LiSr2PaS5 in Cmc21 / r2SCAN+rVV10 / mean Li Bader volume: 3.6 Å³ / mean Sr Bader volume: 19.1 Å³ / mean Pa Bader volume: 18.7 Å³ / mean S Bader volume: 31.2 Å³
La3CoO6 in Cmc21 / r2SCAN+U / G: 44.4 GPa / Young's modulus: 118 GPa / Poisson coefficient: 0.33 / calculated density: 6.00 g/cm³ / hydrostatic bulk modulus: 115 GPa / AU: 0.29
K2CeYSe4 in P2/m / r2SCAN+rVV10 / G: 24.9 GPa / Young's modulus: 61.7 GPa / Poisson coefficient: 0.24 / calculated density: 4.33 g/cm³ / hydrostatic bulk modulus: 39.0 GPa / AU: 0.64
C14H20MnN2O10 in P-1 / r2SCAN+rVV10 shifted to the HSE06 gap / n(589 nm) at 10° from the b axis: 1.52 / n(589 nm) at 24° from the a axis: 1.68 / refractive index (589 nm, 35° from c): 1.89
C6H8N2O6 in P-1 / r2SCAN+rVV10 / electron occupation of the 2p subshell per carbon atom: 2.2 / occupied C 2p band centre relative to the VBM: -5.03 eV / electron occupation of the 1s subshell per hydrogen atom: 0.5 / occupied H 1s band centre relative to the VBM: -6.37 eV / electron occupation of the 2p subshell per oxygen atom: 4.8 / occupied O 2p band centre relative to the VBM: -3.24 eV
C16H8BrClF3NO in P-1 / HSE / calculated direct band gap: 3.14 eV / calculated Eg^SOC: 3.07 eV
BaPt2Ga3 in Cmcm / r²SCAN / reflectance at a wavelength of 450 nm: 48 % / reflectance at a wavelength of 550 nm: 56 % / reflectance at a wavelength of 633 nm: 54 % / reflectance at a wavelength of 650 nm: 54 %
K2CoPt2O6 in C2/m / r2SCAN+U / electron band mass: 1.80 m₀
Y2Zn2In3 in Cmcm / r²SCAN / mean atomic volume: 23.1 Å^3/atom
Fe3Ni in R-3m / r²SCAN / magnetic moment on the iron atom: 2.86 Bohr magnetons / magnetic moment on the nickel atom: 0.93 Bohr magnetons
Y2NiGa3 in Pmm2 / r²SCAN / mean atomic volume: 19.5 Å^3/atom
Rb3CuHg2F9 in C2/m / r2SCAN+U / mean atomic volume: 16.8 Å^3/atom
AgAs2O6 in C2/m / r2SCAN shifted to the HSE06 gap / RI at 589 nm (along b): 2.93 / n(589 nm) at 37° from the a axis: 3.22 / refractive index (589 nm, 43° from c): 5.41
Ni12InSn3 in P4/mmm / r²SCAN / electron occupation of the 5s subshell per tin atom: 1.5 / tin 5s band centre (filled states only, Fermi level at zero): -8.48 eV / electron occupation of the 5p subshell per tin atom: 2.9 / tin 5p band centre (filled states only, Fermi level at zero): -4.52 eV
YMg2Pd4Zn in R-3m / r²SCAN / interband imaginary permittivity ε″ at 3 eV: 8.2 / interband imaginary permittivity ε″ at 5 eV: 5.4
Rb2LiAlAs2 in Ibam / r2SCAN+rVV10 / shortest Al–As distance: 2.52 angstrom / shortest Li–As distance: 2.73 angstrom / shortest Rb–As distance: 3.45 angstrom
Sr2LaNi4Ga2 in C2/m / r²SCAN / compression modulus: 52 GPa
Zr2Fe3Ga4 in Fmmm / r²SCAN / G: 67.6 GPa / Young's modulus: 173 GPa / Poisson coefficient: 0.28 / calculated density: 7.59 g/cm³ / hydrostatic bulk modulus: 131 GPa / AU: 1.2
C12H13NO4S in P-1 / r2SCAN+rVV10 shifted to the HSE06 gap / n(589 nm) at 33° from the b axis: 1.59 / refractive index (589 nm, 12° from c): 1.83 / n(589 nm) at 35° from the a axis: 1.97
YSc3P4 in Cmmm / r²SCAN / mean atomic volume: 19.9 Å^3/atom
Ti4Zn5Al2 in P2/m / r²SCAN / Drude plasma frequency: 2.33 eV / Fermi velocity vF (rms): 2.63 ×10⁵ m/s / interconnect figure of merit ρλ: 27.6 ×10⁻¹⁶ Ω m² / lowest plasma frequency ωp: 1.68 eV / maximum plasma energy ħω_p: 3.07 eV / ρλ product along the best axis: 17.6 ×10⁻¹⁶ Ω m²
Sr3Co2TaO9 in C2 / r2SCAN+U / compression modulus: 144 GPa
TiTaZn4 in Pmmm / r²SCAN / electron occupation of the 3d subshell per titanium atom: 3.2 / titanium 3d band centre (filled states only, Fermi level at zero): -1.45 eV / electron occupation of the 5d subshell per tantalum atom: 4.7 / tantalum 5d band centre (filled states only, Fermi level at zero): -2.16 eV / electron occupation of the 3d subshell per zinc atom: 9.9 / zinc 3d band centre (filled states only, Fermi level at zero): -7.46 eV
Ba2MgPtAu in P4/nmm / r²SCAN / real part of the relative permittivity at 633 nm: 0.00 / imaginary part of the dielectric function at 633 nm: 9.0